Simulation summary

Within HSE06, a W_Hf-Zr_Hf pair in monoclinic hafnium oxide (charge +1, spin 1/2, about C1 symmetry, nucleus: W with 7 O at 1.91 to 2.21 Å, part of the defect and with the most spin) (remark: transition-metal guests' couplings missed their lab check; much of the isotropic part may be the PAW potential's error; the PAW potential made test molecules' isotropic parts too large; the orbital term is left out, and may be large; the isotropic part lacks core polarization; in a test radical the isotropic part was over 25% off the all-electron value) is found to have a ¹⁸³W isotropic hyperfine coupling constant of -175 MHz.